Q: What does harmonic transition-state theory on optB88-vdW//rev-vdW-DF2 give for the conversion of Sc(CH3CH(CH2)CH3)I2 + H to ScI2 + CH3CH(CH3)CH3 (all species adsorbed) on the Al/Sc termination of Al3Sc(111) (remark: the same calculation in rev-vdW-DF2 missed its lab check on barriers; the saddle is only one stage's, and another may be higher; DFT didn't follow the whole path)?
A: The log10 of the forward rate constant in s⁻¹ at 200 °C, per site at unit coverages is 4.4, the log10 of the forward rate constant in s⁻¹ at 300 °C, per site at unit coverages is 6.0, the log10 of the forward rate constant in s⁻¹ at 400 °C, per site at unit coverages is 7.1 and the log10 of the reverse rate constant in s⁻¹ at 300 °C, per site at unit coverages is 7.0.

Q: What does harmonic transition-state theory on RPBE//rev-vdW-DF2 give for the transfer of (CH3)3CNH2 from adsorbed Ta((CH3)3CNH2)(NH) onto the N-terminated ε-TaN(10-11) surface to leave adsorbed Ta(NH) (remark: the barrier may be far too high, as the path may not begin at the reactant's lowest pose)?
A: The 200 °C forward rate constant, log10(k/s⁻¹) is -0.2, the 300 °C forward rate constant, log10(k/s⁻¹) is 2.3, the 400 °C forward rate constant, log10(k/s⁻¹) is 4.0 and the log10 of the reverse rate constant in s⁻¹ at 300 °C, per site at unit coverages is 1.0.

Task: estimate the harmonic transition-state theory on RPBE//rev-vdW-DF2 result for *HCN → *CN + *H over Ni(111).
Answer: 200 °C forward rate constant, log10(k/s⁻¹) 3.5, 300 °C forward rate constant, log10(k/s⁻¹) 5.4, 400 °C forward rate constant, log10(k/s⁻¹) 6.7, log10 of the reverse rate constant in s⁻¹ at 300 °C, per site at unit coverages 5.2 and base-10 logarithm of the reactive sticking coefficient at 300 °C -4.4

Q: What does harmonic transition-state theory on optB88-vdW//rev-vdW-DF2 give for the reaction CO* → C* + O* on Ni-terminated δ-Ni2Si(100) (axes b < a < c) (remark: the same calculation in rev-vdW-DF2 missed its lab check on barriers; the surface itself rearranges; a much lower path may exist)?
A: The 200 °C forward rate constant, log10(k/s⁻¹) is -11.8, the 300 °C forward rate constant, log10(k/s⁻¹) is -7.8, the 400 °C forward rate constant, log10(k/s⁻¹) is -4.9, the log10 of the reverse rate constant in s⁻¹ at 300 °C, per site at unit coverages is 5.2 and the base-10 logarithm of the reactive sticking coefficient at 300 °C is -8.2.

Task: estimate the harmonic transition-state theory on rev-vdW-DF2 result for the reaction CH3CH(CH3)NC(CH3)N* + O* → CH3C(CH3)NC(CH3)N* + OH* on Cu(111) (remark: this method missed its lab check on barriers).
Answer: log10 of the forward rate constant in s⁻¹ at 200 °C, per site at unit coverages 4.5, log10 of the forward rate constant in s⁻¹ at 300 °C, per site at unit coverages 5.9, log10 of the forward rate constant in s⁻¹ at 400 °C, per site at unit coverages 7.0 and log10 of the reverse rate constant in s⁻¹ at 300 °C, per site at unit coverages 2.7

Q: What does harmonic transition-state theory on r²SCAN+rVV10//rev-vdW-DF2 give for *CH3CCH → *CH2CCH + *H over Mo(110) (remark: the same calculation in rev-vdW-DF2 missed its lab check on barriers)?
A: The 200 °C forward rate constant, log10(k/s⁻¹) is 6.8, the 300 °C forward rate constant, log10(k/s⁻¹) is 7.9, the 400 °C forward rate constant, log10(k/s⁻¹) is 8.7, the log10 of the reverse rate constant in s⁻¹ at 300 °C, per site at unit coverages is 7.8 and the base-10 logarithm of the reactive sticking coefficient at 300 °C is 0.0.

Task: estimate the harmonic transition-state theory on rev-vdW-DF2 result for the reaction MoO* → Mo* + O* on Si-terminated tetragonal MoSi2(112) (remark: this method missed its lab check on barriers; the saddle has no imaginary mode on a rigid slab; a much lower path may exist).
Answer: 200 °C forward rate constant, log10(k/s⁻¹) 0.6, 300 °C forward rate constant, log10(k/s⁻¹) 2.7, 400 °C forward rate constant, log10(k/s⁻¹) 4.2 and log10 of the reverse rate constant in s⁻¹ at 300 °C, per site at unit coverages 6.6

Task: estimate the harmonic transition-state theory on RPBE//rev-vdW-DF2 result for C2H2* dissociation to 2 CH* on Ru(0001).
Answer: 200 °C forward rate constant, log10(k/s⁻¹) 4.8, 300 °C forward rate constant, log10(k/s⁻¹) 6.3, 400 °C forward rate constant, log10(k/s⁻¹) 7.3, log10 of the reverse rate constant in s⁻¹ at 300 °C, per site at unit coverages 2.5 and base-10 logarithm of the reactive sticking coefficient at 300 °C 0.0

Q: What does harmonic transition-state theory on rev-vdW-DF2 give for loss of one H atom from adsorbed SiH2 to the surface, forming SiH* and H*, on Si-terminated NbSi2(10-12) (remark: this method missed its lab check on barriers)?
A: The 200 °C forward rate constant, log10(k/s⁻¹) is 13.0, the 300 °C forward rate constant, log10(k/s⁻¹) is 13.1, the 400 °C forward rate constant, log10(k/s⁻¹) is 13.1 and the log10 of the reverse rate constant in s⁻¹ at 300 °C, per site at unit coverages is 9.7.

Q: What does harmonic transition-state theory on RPBE//rev-vdW-DF2 give for the surface reaction CH3CH2CH2C_ads → CH3CH2CHC_ads + H_ads on NiAl(110), Al/Ni termination?
A: The 200 °C forward rate constant, log10(k/s⁻¹) is 4.5, the 300 °C forward rate constant, log10(k/s⁻¹) is 6.1, the 400 °C forward rate constant, log10(k/s⁻¹) is 7.1 and the log10 of the reverse rate constant in s⁻¹ at 300 °C, per site at unit coverages is 7.7.

Q: What does harmonic transition-state theory on r²SCAN+rVV10//rev-vdW-DF2 give for the reaction Co(tmeda)Cl* → CoCl* + tmeda* on Co/Si-terminated CoSi(100) (tmeda: tetramethylethylenediamine) (remark: the same calculation in rev-vdW-DF2 missed its lab check on barriers; the energy of spin polarization is rev-vdW-DF2's; the barrier may be far too high, as the path may not begin at the reactant's lowest pose; DFT didn't follow the whole path; the slab's lower magnetic state isn't used)?
A: The 200 °C forward rate constant, log10(k/s⁻¹) is 3.9, the 300 °C forward rate constant, log10(k/s⁻¹) is 5.6, the 400 °C forward rate constant, log10(k/s⁻¹) is 6.8 and the log10 of the reverse rate constant in s⁻¹ at 300 °C, per site at unit coverages is 6.6.

Q: What does harmonic transition-state theory on optB88-vdW//rev-vdW-DF2 give for the decomposition of adsorbed Mo(NH3)(OH) to adsorbed Mo(NH3) and OH over the Mo/N-terminated (001) surface of β-Mo2N (remark: the same calculation in rev-vdW-DF2 missed its lab check on barriers)?
A: The 200 °C forward rate constant, log10(k/s⁻¹) is 5.4, the 300 °C forward rate constant, log10(k/s⁻¹) is 6.8, the 400 °C forward rate constant, log10(k/s⁻¹) is 7.8 and the log10 of the reverse rate constant in s⁻¹ at 300 °C, per site at unit coverages is 10.0.

Q: What does harmonic transition-state theory on r²SCAN+rVV10//rev-vdW-DF2 give for the reaction cyclo[CH(SiH)CHCHCHCH]* → cyclo[CH(Si)CHCHCHCH]* + H* on Si-terminated C49-TiSi2(021) (axes a < c < b) (remark: the same calculation in rev-vdW-DF2 missed its lab check on barriers)?
A: The 200 °C forward rate constant, log10(k/s⁻¹) is 6.3, the 300 °C forward rate constant, log10(k/s⁻¹) is 7.9, the 400 °C forward rate constant, log10(k/s⁻¹) is 9.0 and the log10 of the reverse rate constant in s⁻¹ at 300 °C, per site at unit coverages is 5.9.

Task: estimate the harmonic transition-state theory on r²SCAN+rVV10//rev-vdW-DF2 result for breakdown of Rh(C2H4)2 already adsorbed on rhodium (211) into Rh(C2H4)* and C2H4* (remark: the same calculation in rev-vdW-DF2 missed its lab check on barriers; a pose with a barely broken bond is lower; the barrier may be too low, as DFT didn't follow the whole path; an earlier saddle may be higher; the slab's lower magnetic state isn't used).
Answer: 200 °C forward rate constant, log10(k/s⁻¹) 9.0, 300 °C forward rate constant, log10(k/s⁻¹) 9.6 and 400 °C forward rate constant, log10(k/s⁻¹) 10.0

Task: estimate the harmonic transition-state theory on rev-vdW-DF2 result for the reaction of adsorbed NH3 with adsorbed F to give adsorbed NH2 and HF on silicon-terminated PtSi(011) (lattice constants b < a < c) (remark: this method missed its lab check on barriers; the saddle is mainly another motion than the bond's breaking).
Answer: log10 of the forward rate constant in s⁻¹ at 200 °C, per site at unit coverages -1.9, log10 of the forward rate constant in s⁻¹ at 300 °C, per site at unit coverages 0.7, log10 of the forward rate constant in s⁻¹ at 400 °C, per site at unit coverages 2.5 and log10 of the reverse rate constant in s⁻¹ at 300 °C, per site at unit coverages 11.8

Task: estimate the harmonic transition-state theory on optB88-vdW//rev-vdW-DF2 result for breakdown of (CH3)2NNH2 already adsorbed on tungsten (110) into N(CH3)2* and NH2* (remark: the same calculation in rev-vdW-DF2 missed its lab check on barriers).
Answer: 200 °C forward rate constant, log10(k/s⁻¹) 11.4, 300 °C forward rate constant, log10(k/s⁻¹) 11.7, 400 °C forward rate constant, log10(k/s⁻¹) 12.0, log10 of the reverse rate constant in s⁻¹ at 300 °C, per site at unit coverages -10.6 and base-10 logarithm of the reactive sticking coefficient at 300 °C 0.0

Q: What does harmonic transition-state theory on optB88-vdW//rev-vdW-DF2 give for the reaction cyclo[CH2CH2CH2CH2CH2CH2]* → cyclo[CH2CH2CH2CH2CH2CH]* + H* on Al-terminated γ-TiAl(110) (remark: the same calculation in rev-vdW-DF2 missed its lab check on barriers)?
A: The 200 °C forward rate constant, log10(k/s⁻¹) is -2.7, the 300 °C forward rate constant, log10(k/s⁻¹) is -0.1, the 400 °C forward rate constant, log10(k/s⁻¹) is 1.7 and the base-10 logarithm of the reactive sticking coefficient at 300 °C is -11.2.

Q: What does harmonic transition-state theory on r²SCAN+rVV10//rev-vdW-DF2 give for conversion of the ring species cyclo[CH2CH2CH2CH2CH2CH2CH2CH2]* to cyclo[CH2CH2CH2CH2CH2CH2CH2CH]* with release of H* onto Ir(111) (remark: the same calculation in rev-vdW-DF2 missed its lab check on barriers)?
A: The 200 °C forward rate constant, log10(k/s⁻¹) is 7.6, the 300 °C forward rate constant, log10(k/s⁻¹) is 8.5, the 400 °C forward rate constant, log10(k/s⁻¹) is 9.1, the log10 of the reverse rate constant in s⁻¹ at 300 °C, per site at unit coverages is 6.9 and the base-10 logarithm of the reactive sticking coefficient at 300 °C is 0.0.

Q: What does harmonic transition-state theory on optB88-vdW//rev-vdW-DF2 give for hydrogen loss from adsorbed CH3NH (CH3NH* → CH3N* + H*) on the Ni/Si-terminated NiSi(010) slab with bulk axes b < a < c (remark: the same calculation in rev-vdW-DF2 missed its lab check on barriers)?
A: The 200 °C forward rate constant, log10(k/s⁻¹) is 4.0, the 300 °C forward rate constant, log10(k/s⁻¹) is 5.7, the 400 °C forward rate constant, log10(k/s⁻¹) is 6.9 and the log10 of the reverse rate constant in s⁻¹ at 300 °C, per site at unit coverages is 1.9.

Q: What does harmonic transition-state theory on r²SCAN+rVV10//rev-vdW-DF2 give for the Co(PF2)* → Co* + PF2* step on aluminum/cobalt-terminated CoAl(110) (remark: the same calculation in rev-vdW-DF2 missed its lab check on barriers; the energy of spin polarization is rev-vdW-DF2's; may be too high, as its change with spin is borrowed; the slab's lower magnetic state isn't used)?
A: The 200 °C forward rate constant, log10(k/s⁻¹) is 10.0, the 300 °C forward rate constant, log10(k/s⁻¹) is 10.5 and the 400 °C forward rate constant, log10(k/s⁻¹) is 10.8.

Task: estimate the harmonic transition-state theory on optB88-vdW//rev-vdW-DF2 result for hydrogen transfer from CH3NC* to the Sc/Si-terminated ScSi(010) surface (c < a < b axis convention) to give CH2NC* and H* (remark: the same calculation in rev-vdW-DF2 missed its lab check on barriers).
Answer: 200 °C forward rate constant, log10(k/s⁻¹) 3.6, 300 °C forward rate constant, log10(k/s⁻¹) 5.2, 400 °C forward rate constant, log10(k/s⁻¹) 6.3 and log10 of the reverse rate constant in s⁻¹ at 300 °C, per site at unit coverages 7.0

Task: estimate the harmonic transition-state theory on RPBE//rev-vdW-DF2 result for loss of one Br atom from adsorbed AlH(CH3)Br to the surface, forming AlH(CH3)* and Br*, on Al-terminated Al3Ta(110) (remark: no saddle was found on the path).
Answer: 200 °C forward rate constant, log10(k/s⁻¹) 10.4, 300 °C forward rate constant, log10(k/s⁻¹) 11.0, 400 °C forward rate constant, log10(k/s⁻¹) 11.5, log10 of the reverse rate constant in s⁻¹ at 300 °C, per site at unit coverages 13.0 and base-10 logarithm of the reactive sticking coefficient at 300 °C 0.0

Q: What does harmonic transition-state theory on optB88-vdW//rev-vdW-DF2 give for the surface reaction Ti(NH3)I2_ads → Ti(NH3)I_ads + I_ads on TiN(100), N/Ti termination (remark: the same calculation in rev-vdW-DF2 missed its lab check on barriers)?
A: The 200 °C forward rate constant, log10(k/s⁻¹) is 4.5, the 300 °C forward rate constant, log10(k/s⁻¹) is 6.1 and the 400 °C forward rate constant, log10(k/s⁻¹) is 7.2.

Q: What does harmonic transition-state theory on rev-vdW-DF2 give for the reaction RhCp(CO)2* → RhCp(CO)* + CO* on Si-terminated MnP-type RhSi(011) (axes b < a < c) (remark: this method missed its lab check on barriers; the barrier may be too low, as DFT didn't follow the whole path)?
A: The 200 °C forward rate constant, log10(k/s⁻¹) is 8.7, the 300 °C forward rate constant, log10(k/s⁻¹) is 9.5, the 400 °C forward rate constant, log10(k/s⁻¹) is 10.1, the log10 of the reverse rate constant in s⁻¹ at 300 °C, per site at unit coverages is 3.1 and the base-10 logarithm of the reactive sticking coefficient at 300 °C is 0.0.

Task: estimate the harmonic transition-state theory on rev-vdW-DF2 result for the reaction TiHBr3* + H* → TiBr3* + H2* on Al-terminated Al3Ti(110) (remark: this method missed its lab check on barriers; the saddle is only one stage's, and another may be higher; DFT didn't follow the whole path).
Answer: log10 of the forward rate constant in s⁻¹ at 200 °C, per site at unit coverages 4.1, log10 of the forward rate constant in s⁻¹ at 300 °C, per site at unit coverages 5.8 and log10 of the forward rate constant in s⁻¹ at 400 °C, per site at unit coverages 6.9

Q: What does harmonic transition-state theory on r²SCAN+rVV10//rev-vdW-DF2 give for CH3CNCH3(a) → CH3NCCH2(a) + H(a) on the (110) face of CsCl-prototype RuSi terminated by both Ru and Si (remark: the same calculation in rev-vdW-DF2 missed its lab check on barriers)?
A: The 200 °C forward rate constant, log10(k/s⁻¹) is 3.3, the 300 °C forward rate constant, log10(k/s⁻¹) is 4.6, the 400 °C forward rate constant, log10(k/s⁻¹) is 5.6 and the log10 of the reverse rate constant in s⁻¹ at 300 °C, per site at unit coverages is 8.4.

Task: estimate the harmonic transition-state theory on rev-vdW-DF2 result for the reaction Cu(P(CH3)3)(acac)* → Cu(P(CH3)3)* + acac* on Al-terminated θ-CuAl2(001) (acac: acetylacetonate) (remark: this method missed its lab check on barriers; a bond is so stretched that an adsorbate may be little more than its pieces; the barrier may be too low, as DFT didn't follow the whole path).
Answer: 200 °C forward rate constant, log10(k/s⁻¹) 10.7, 300 °C forward rate constant, log10(k/s⁻¹) 11.0 and 400 °C forward rate constant, log10(k/s⁻¹) 11.3

Task: estimate the harmonic transition-state theory on optB88-vdW//rev-vdW-DF2 result for the reaction HiPr-amd* → iPr-amd* + H* on Co(0001) (HiPr-amd: N,N'-diisopropylacetamidine, iPr-amd: N,N'-diisopropylacetamidinate) (remark: the same calculation in rev-vdW-DF2 missed its lab check on barriers).
Answer: 200 °C forward rate constant, log10(k/s⁻¹) 7.1, 300 °C forward rate constant, log10(k/s⁻¹) 8.3, 400 °C forward rate constant, log10(k/s⁻¹) 9.1, log10 of the reverse rate constant in s⁻¹ at 300 °C, per site at unit coverages 3.2 and base-10 logarithm of the reactive sticking coefficient at 300 °C 0.0

Task: estimate the harmonic transition-state theory on optB88-vdW//rev-vdW-DF2 result for the reaction CH3N* → CH3* + N* on Co/Si-terminated CoSi2(110) (remark: the same calculation in rev-vdW-DF2 missed its lab check on barriers).
Answer: 200 °C forward rate constant, log10(k/s⁻¹) -10.3, 300 °C forward rate constant, log10(k/s⁻¹) -6.2, 400 °C forward rate constant, log10(k/s⁻¹) -3.4 and log10 of the reverse rate constant in s⁻¹ at 300 °C, per site at unit coverages -2.1